Simulation summary

Task: estimate the r²SCAN ΔSCF on r²SCAN+rVV10 geometries result for an O atom (in C2F3O2; bonded to C, and to 3 Mo of the surface) of reacted CF3COOH (split into C2F3O2 (on Mo) and H (on Mo)) on half-monolayer (2×1) phase of O in triply coordinated sites on Mo(110) (surface coverage 0.89 nm⁻²) (remark: its lab check passed, but had no case like this; other products may be lower).
Answer: O 1s XPS peak position on a Fermi-referenced binding-energy scale calibrated with one measured line 532.34 eV

Q: What does HSE06 ΔSCF on r²SCAN+rVV10 geometries give for a surface O atom (bonded to H and Al, and to Mo of the adsorbate; donating 2 H bonds to O; 0.7 Å above the adsorbate-free surface's top heavy atom) beside intact adsorbed MoOCl4 on hydroxyl-covered (0001) face of alpha-Al$_2$O$_3$ bearing 15.3 bridged OH groups per square nanometre (surface coverage 0.73 nm⁻²) (remark: its lab check passed, but had no case like this; a bond of the surface opens; less sure, as electrons probably drifted into a level that the hole pulls down)?
A: The O 1s core-electron binding energy (CEBE) from the adsorbate-free substrate's vacuum level on a scale anchored to one measured line is 535.98 eV and the O 1s binding energy shift relative to the substrate peak is 1.82 eV.

Task: estimate the PBEsol ΔSCF on r²SCAN+rVV10 geometries result for a surface O atom (bonded to Si, and to Zr of the adsorbate; 0.3 Å below the adsorbate-free surface's top heavy atom) beside reacted Zr(NMe2)4 (turned into C8H26N4Zr (with H2 from the slab, on O)) on α-cristobalite SiO2(101) with 4.9 single silanols per nm² (coverage 0.61 per nm²) (remark: its lab check passed, but had no case like this; other products may be lower).
Answer: O 1s core-electron binding energy (CEBE) from the adsorbate-free substrate's vacuum level on a scale anchored to one measured line 536.37 eV and O 1s binding energy shift relative to the substrate peak -1.57 eV

Task: estimate the HSE06 ΔSCF on r²SCAN+rVV10 geometries result for a surface O atom (bonded to 3 Hf, and to Ta of the adsorbate; 1.0 Å below the adsorbate-free surface's top heavy atom) beside the adsorbed product of the step O-H* + TaCl5 → O-TaCl4* + HCl on hydroxylated monoclinic HfO$_2$($\bar{1}$11) surface (2.3 terminal OH/nm², 2.3 bridging OH/nm²) (surface coverage 0.76 nm⁻²) (remark: its lab check passed, but had no case like this; the product may have lower forms).
Answer: O 1s core-electron binding energy (CEBE) from the adsorbate-free substrate's vacuum level on a scale anchored to one measured line 535.54 eV and O 1s binding energy shift relative to the substrate peak 0.35 eV

Task: estimate the r²SCAN ΔSCF on r²SCAN+rVV10 geometries result for an O atom (in ClMoO2; bonded to Mo; accepting an H bond from O; one of 2 alike) of the adsorbed product of the step O-H* + MoO2Cl2 → O-MoO2Cl* + HCl on hydroxylated rutile SnO2(110), with 4.7 terminal OH and 4.7 bridging OH per nm² (surface coverage 0.78 nm⁻²) (remark: its lab check passed, but had no case like this; the product may have lower forms).
Answer: O 1s core-electron binding energy (CEBE) from the adsorbate-free substrate's vacuum level on a scale anchored to one measured line 535.97 eV, O 1s binding energy shift relative to the substrate peak -0.03 eV, initial-state component of the O 1s binding energy shift with respect to the substrate line -0.13 eV and final-state relaxation term in BE(O 1s) − BE(substrate O 1s) 0.10 eV

Task: estimate the r²SCAN ΔSCF on r²SCAN+rVV10 geometries result for an O atom (bonded to 3 Co of the surface) of the adsorbed product of the step MoO2Cl2 → MoOCl2* + O* on Co(0001) (clean surface) (surface coverage 1.19 nm⁻²) (remark: its lab check passed, but had no case like this; the product may have lower forms).
Answer: O 1s XPS peak position on a Fermi-referenced binding-energy scale calibrated with one measured line 529.19 eV

Q: What does RPBE ΔSCF on r²SCAN+rVV10 geometries give for an O atom (bonded to C; O-C 1.14 Å; one of 6 alike) of gaseous dicobalt octacarbonyl (Co2(CO)8) (gas phase, single molecule)?
A: The oxygen 1s ionisation energy referred to the vacuum level and calibrated against one measured line is 539.91 eV and the XPS chemical shift of O 1s vs. O bonded to 2 H in H$_2$O(g) is 0.01 eV.

Task: estimate the PBEsol ΔSCF on r²SCAN+rVV10 geometries result for an O atom (bonded to C, and to 2 W of the surface) of intact adsorbed acetic acid on W(110) (clean surface) (surface coverage 0.88 nm⁻²) (remark: its lab check passed, but had no case like this; at best metastable, as a reacted form is lower).
Answer: O 1s XPS peak position on a Fermi-referenced binding-energy scale calibrated with one measured line 531.80 eV

Q: What does r²SCAN ΔSCF on r²SCAN+rVV10 geometries give for an O atom (in C4O4W; bonded to C; O-C 1.17 Å) of reacted W(CO)6 (split into C4O4W (on Ir and O) and 2 × CO (on Ir)) on Ir(111) with a quarter monolayer of O adsorbed at fcc hollows in a (2×2) pattern (surface coverage 0.98 nm⁻²) (remark: its lab check passed, but had no case like this; other products may be lower)?
A: The O 1s XPS peak position on a Fermi-referenced binding-energy scale calibrated with one measured line is 530.70 eV.

Task: estimate the HSE06 ΔSCF on r²SCAN+rVV10 geometries result for an O atom (bonded to H and C, and to In of the surface) of intact adsorbed EtOH on clean InP(110) slab (surface coverage 0.68 nm⁻²) (remark: its lab check passed, but had no case like this).
Answer: O 1s core-electron binding energy (CEBE) from the adsorbate-free substrate's vacuum level on a scale anchored to one measured line 538.04 eV

Q: What does r²SCAN ΔSCF give for an O atom (bonded to 4 Hf at 2.09 to 2.58 Å; 2.4 Å from the defect's centre; 4.0 Å into the amorphous HfO2 from the electrode's outer plane) at an O vacancy (4.5 Å into the amorphous HfO2 from the electrode's outer plane) in a stack of amorphous HfO2 and amorphous SiO2 between TiN(001) electrodes with 1.7 more O per nm² (remark: atoms' shifts narrowly missed their lab check; one small model of the interface; a lower structure may be missing; the oxide's binding energies are probably too high)?
A: The Fermi-level-referenced O 1s binding energy (calibrated with one measured line) is 531.28 eV.

Task: estimate the RPBE ΔSCF on r²SCAN+rVV10 geometries result for an O atom (in CO; bonded to C; one of 2 alike) of reacted Cr(CO)6 (split into C4CrO4 (on Ru) and 2 × CO (on Ru)) on Ru(0001) (clean surface) (surface coverage 0.99 nm⁻²) (remark: its lab check passed, but had no case like this; other products may be lower).
Answer: O 1s XPS peak position on a Fermi-referenced binding-energy scale calibrated with one measured line 530.27 eV

Task: estimate the r²SCAN ΔSCF on r²SCAN+rVV10 geometries result for an O atom (in OH; bonded to H, and to 2 Cu of the surface) of reacted H2O2 (split into 2 × OH (on Cu)) on Cu(111) (clean surface) (surface coverage 1.14 nm⁻²) (remark: other products may be lower).
Answer: O 1s XPS peak position on a Fermi-referenced binding-energy scale calibrated with one measured line 530.54 eV

Q: What does PBEsol ΔSCF on HSE06 geometries give for the mean line of the regular O atoms inside the amorphous GeO2 in a stack of GeO$_2$ layer on the (001) surface of germanium (remark: one small model of the interface)?
A: The O 1s BE (vs. Ge VBM, calibrated to one measured peak) is 531.73 eV.

Q: What does HSE06 ΔSCF give for the mean line of the regular O atoms inside the amorphous La2O3 in a stack of amorphous La$_2$O$_3$/amorphous SiO$_2$ heterostructure (remark: one small model of the interface)?
A: The O 1s peak position (binding energy, amorphous La$_2$O$_3$ VBM at zero, calibrated to one experimental peak) is 526.63 eV.

Task: estimate the PBEsol ΔSCF on r²SCAN geometries result for an O atom (bonded to 1 Mo at 2.02 Å and 2 Hf at 2.04 to 2.05 Å; 1.9 Å into the monoclinic HfO2(010) from the electrode's outer plane) in a stack of monoclinic HfO$_2$(010) sandwiched between Mo(110) electrodes with 5.6 additional O atoms/nm² (remark: atoms' shifts narrowly missed their lab check; one small model of the interface; the oxide's binding energies are probably too high).
Answer: Fermi-level-referenced O 1s binding energy (calibrated with one measured line) 530.66 eV

Q: What does RPBE ΔSCF on r²SCAN+rVV10 geometries give for an O atom (bonded to H and C, and to Al of the surface) of intact adsorbed MeOH on bare Al(111) (coverage 0.91 per nm²) (remark: its lab check passed, but had no case like this)?
A: The O 1s XPS peak position on a Fermi-referenced binding-energy scale calibrated with one measured line is 534.04 eV.

Task: estimate the r²SCAN ΔSCF on r²SCAN+rVV10 geometries result for a surface O atom (bonded to 2 Zn, and to Hf of the adsorbate; accepting an H bond from O; 1.7 Å below the adsorbate-free surface's top heavy atom) beside intact adsorbed HfCl4 on a-InGaZnO$_4$ (6.9 OH/nm²) (surface coverage 0.86 nm⁻²) (remark: its lab check passed, but had no case like this; one small patch, and a learned potential made the glass; the surface is metastable, as it has a lower form; a bond of the surface opens).
Answer: O 1s core-electron binding energy (CEBE) from the adsorbate-free substrate's vacuum level on a scale anchored to one measured line 534.57 eV, O 1s binding energy shift relative to the substrate peak 0.02 eV, initial-state component of the O 1s binding energy shift with respect to the substrate line -0.17 eV and final-state relaxation term in BE(O 1s) − BE(substrate O 1s) 0.19 eV

Q: What does RPBE ΔSCF on r²SCAN+rVV10 geometries give for an O atom (bonded to C; one of 4 alike) of intact adsorbed W(CO)6 on NiSi(010) (clean surface, Pnma indexing, b = shortest axis) (surface coverage 0.89 nm⁻²) (remark: its lab check passed, but had no case like this; the thin slab distorts; the surface is metastable, as it has a lower form; a bond of the surface opens)?
A: The O 1s XPS peak position on a Fermi-referenced binding-energy scale calibrated with one measured line is 532.30 eV.

Q: What does PBEsol ΔSCF on r²SCAN+rVV10 geometries give for a surface O atom (bonded to 3 Ti; 1.9 Å below the surface's top heavy atom; one of 9 alike) of fluorinated anatase TiO2(001), with 4.7 terminal F per nm² (remark: its lab check passed, but had no case like this; the real surface's full reconstruction is left out)?
A: The oxygen 1s ionisation energy referred to the vacuum level and calibrated against one measured line is 536.67 eV and the O 1s binding energy shift relative to the substrate peak is 0.06 eV.

Q: What does PBEsol ΔSCF on r²SCAN+rVV10 geometries give for a surface O atom (bonded to 3 Pt; level with the surface's top heavy atom; one of 4 alike) of Pt(111) with a quarter monolayer of O adsorbed at fcc hollows in a (2×2) pattern?
A: The O 1s XPS peak position on a Fermi-referenced binding-energy scale calibrated with one measured line is 530.52 eV.

Task: estimate the LAK ΔSCF on r²SCAN geometries result for an O atom (bonded to 3 Al at 1.74 to 1.85 Å; 3.5 Å into the amorphous Al2O3 from the electrode's outer plane) in a stack of Ru(0001)/a-Al$_2$O$_3$/Ru(0001) (remark: atoms' shifts narrowly missed their lab check; one small model of the interface; the stack has a lower, rebuilt form; the oxide's binding energies are probably too high).
Answer: Fermi-level-referenced O 1s binding energy (calibrated with one measured line) 531.39 eV

Task: estimate the r²SCAN ΔSCF on r²SCAN+rVV10 geometries result for an O atom (bonded to N of the surface; accepting 2 H bonds from N) of adsorbed atomic O on (0001) face of beta-Si$_3$N$_4$ bearing 6.0 NH$_2$ and 6.0 NH species per square nanometre (surface coverage 0.67 nm⁻²) (remark: its lab check passed, but had no case like this; at best metastable, as a reacted form is lower).
Answer: O 1s core-electron binding energy (CEBE) from the adsorbate-free substrate's vacuum level on a scale anchored to one measured line 534.54 eV

Q: What does r²SCAN ΔSCF on r²SCAN+rVV10 geometries give for an O atom (bonded to H and Si, and to Si of the surface) of intact adsorbed SiMe3(OH) on CoSi$_2$(111) (bare, Si-Co-Si termination) (surface coverage 0.91 nm⁻²) (remark: its lab check passed, but had no case like this)?
A: The O 1s XPS peak position on a Fermi-referenced binding-energy scale calibrated with one measured line is 533.26 eV.

Task: estimate the HSE06 ΔSCF on r²SCAN+rVV10 geometries result for an O atom (in C3H6O2; bonded to C, and to Si of the surface) of reacted EtCOOH (inserted into a surface Si-Si bond) on 2×1-reconstructed Si(100) slab with both atoms of every dimer singly Cl-terminated (surface coverage 0.85 nm⁻²) (remark: other products may be lower).
Answer: O 1s core-electron binding energy (CEBE) from the adsorbate-free substrate's vacuum level on a scale anchored to one measured line 537.20 eV

Task: estimate the r²SCAN ΔSCF on HSE06+D3(BJ) geometries result for the mean line of the regular O atoms inside the amorphous SiO2 in a stack of a-SiO$_2$ on monolayer MoS$_2$ (remark: one small model of the interface).
Answer: core-level O 1s binding energy (from the valence band maximum of monolayer MoS2, calibrated to one measured line) 531.70 eV

Q: What does HSE06 ΔSCF give for the mean line of the regular O atoms inside the amorphous SiO2 in a stack of SiO$_2$ on the (001) surface of Si$_{0.5}$Ge$_{0.5}$ constrained in plane to the silicon lattice (remark: one small model of the interface; the alloy is an ordered stand-in)?
A: The O 1s binding energy relative to the Si$_{0.5}$Ge$_{0.5}$ VBM, calibrated to one measured peak is 532.85 eV.

Q: What does r²SCAN ΔSCF on HSE06 geometries give for the mean line of the regular O atoms inside the amorphous HfO2 in a stack of HfO2 on Ge(001) (remark: one small model of the interface)?
A: The O 1s BE (vs. Ge VBM, calibrated to one measured peak) is 529.55 eV.

Q: What does LAK ΔSCF on r²SCAN geometries give for an O atom (bonded to 4 Hf at 2.10 to 2.22 Å; 3.2 Å from the defect's centre; 4.3 Å into the monoclinic HfO2(010) from the electrode's outer plane) at interstitial O (1.5 Å into the monoclinic HfO2(010) from the electrode's outer plane) in a stack of monoclinic HfO$_2$(010) sandwiched between W(110) electrodes with 5.6 additional O atoms/nm² (remark: atoms' shifts narrowly missed their lab check; one small model of the interface; the oxide's binding energies are probably too high)?
A: The Fermi-level-referenced O 1s binding energy (calibrated with one measured line) is 531.46 eV.

Task: estimate the PBEsol ΔSCF on r²SCAN geometries result for an O atom (bonded to 2 Al at 1.81 Å and 1 W at 2.12 Å; 2.1 Å into the amorphous Al2O3 from the electrode's outer plane) in a stack of W(110)/a-Al$_2$O$_3$/W(110) (remark: atoms' shifts narrowly missed their lab check; one small model of the interface; the stack has a lower, rebuilt form; the oxide's binding energies are probably too high).
Answer: Fermi-level-referenced O 1s binding energy (calibrated with one measured line) 530.64 eV

Task: estimate the r²SCAN ΔSCF result for an O atom (bonded to 3 Ti at 2.21 to 2.28 Å and 2 Zr at 2.23 to 2.24 Å; 2.5 Å from the defect's centre; 1.4 Å outside the electrode's outer plane that the polarization points away from) at an O vacancy (3.8 Å into the orthorhombic Hf0.5Zr0.5O2 from the electrode's outer plane that the polarization points away from) in a stack of orthorhombic Hf0.5Zr0.5O2 between TiN(111) electrodes with 5.6 more O per nm² (remark: atoms' shifts narrowly missed their lab check; one small model of the interface; the oxide has a head-to-head domain wall; the oxide's binding energies are probably too high).
Answer: Fermi-level-referenced O 1s binding energy (calibrated with one measured line) 531.65 eV

Task: estimate the PBEsol ΔSCF on r²SCAN+rVV10 geometries result for an O atom (bonded to O, and to Ti of the surface; one of 2 alike) of intact adsorbed O3 on clean TiN(100) slab (surface coverage 0.86 nm⁻²) (remark: its lab check passed, but had no case like this; at best metastable, as a reacted form is lower).
Answer: O 1s XPS peak position on a Fermi-referenced binding-energy scale calibrated with one measured line 531.01 eV